First-principles data

SiO<sub>2</sub> in Cc, (010)-oriented surface, thickness t = 4.4 Å
functional: PBEsol
E<sub>vac</sub> − E<sub>CBM</sub>: 2.87 eV
experiment: SiO2 (phase not stated): electron affinity = 0.9 eV

MoSSe in P-3m1, nanosheet, 3 layers thick
functional: CHGNet 0.3.0+D3(BJ) (machine-learned potential)
cleaving energy: 0.52 J m⁻²

YGa2N3 in P3m1, neutral Y vacancy, 24-atom cell, from the pure elements
functional: PBE
formation energy E<sub>f</sub>: 4.54 eV

Ge<sub>2</sub>PbC<sub>3</sub> in P3m1, Sn<sub>Ge</sub> (site 2 of 2), site fraction 1/8
functional: MACE-MPA-0 (machine-learned potential)
remark: doubtful: it relaxed to a cell whose proportions differ from the given one's by over 8%
substitutional energy: 0.68 eV

Al2GaP2As in Imm2, (010) surface, 11.7 Å film
functional: PET-OMat-S (machine-learned potential)
surface energy γ: 0.91 J m⁻²

Al<sub>3</sub>AsSb<sub>2</sub> in Imm2, (010)-oriented surface, thickness t = 19.1 Å
functional: HSE06
E<sub>vac</sub> − E<sub>VBM</sub>: 5.34 eV

ScB<sub>7</sub>N<sub>8</sub> in Cm, V<sub>N</sub><sup>0</sup> (site 7 of 8), 48-atom cell, μ<sub>i</sub> = μ<sub>i</sub>(pure element)
functional: PBE+D2
remark: doubtful: it includes the strain energy of another functional's geometry
formation energy E<sub>f</sub>: 8.07 eV

GaAlP<sub>2</sub> (gallium aluminum phosphide) in Pm, V<sub>Ga</sub><sup>0</sup> (site 3 of 3), 24-atom cell, μ<sub>i</sub> = μ<sub>i</sub>(pure element)
functional: PBEsol
remark: doubtful
formation energy E<sub>f</sub>: 4.36 eV

GaInSSe in P3m1, nanosheet, 4 layers thick
functional: LDA
E<sub>vac</sub> − E<sub>VBM</sub>: 5.79 eV

WVC2 in Pmm2
functional: MACE-MPA-0 (machine-learned potential)
polycrystalline shear modulus in the Voigt-Reuss-Hill approximation: 187.5 GPa
polycrystalline Young's modulus (Hill): 486.1 GPa
ν<sub>VRH</sub>: 0.296

ZrTiNbN<sub>3</sub> (zirconium titanium niobium nitride) in Imm2, V<sub>Zr</sub><sup>0</sup>, 30-atom cell, μ<sub>i</sub> = μ<sub>i</sub>(pure element)
functional: PET-OMat-S (machine-learned potential)
formation energy E<sub>f</sub>: 2.33 eV

intermetallic FeCo<sub>2</sub>Ni in P4/mmm, Al<sub>Fe</sub>, 25% Al doping
functional: WC
D(E) averaged from about 0.4 eV below to about 0.4 eV above E<sub>F</sub>: 1.000 states/eV per atom
spin polarisation in the vicinity of the Fermi level: -51.98 %
total magnetic moment per cell: 21.61 μB
largest atomic spin magnetic moment: 2.557 μB

Si2CGe in P-4m2, Bi substituting for Ge, 1 in 8
functional: r²SCAN
remark: doubtful: it includes the strain energy of another functional's geometry
substitutional energy: 2.74 eV

intermetallic PtCu<sub>4</sub> in R-3m, (10-11)-oriented surface, thickness t = 9.0 Å
functional: LDA
nearest-neighbor distance averaged over all atoms: 2.444 Å
geometric slab thickness excluding atomic radii: 7.977 Å
closest atom–atom distance: 2.391 Å

CrV<sub>3</sub>O<sub>4</sub>Cl<sub>4</sub>, nanosheet
functional: PBE
D(E) averaged from about 0.4 eV below to about 0.4 eV above E<sub>F</sub>: 0.601 states/eV per atom
spin polarisation in the vicinity of the Fermi level: 99.98 %
mean in-plane stiffness (2D Young's modulus): 57.76 N/m
largest atomic spin magnetic moment: 2.498 μB
alloy formation energy referenced to the corresponding CrOCl and VOCl sheets: 4.652 meV atom⁻¹

Zn<sub>4</sub>S<sub>3</sub>Se in P3m1, (11-20)-oriented surface, thickness t = 7.7 Å
functional: r²SCAN
surface energy γ: 0.44 J m⁻²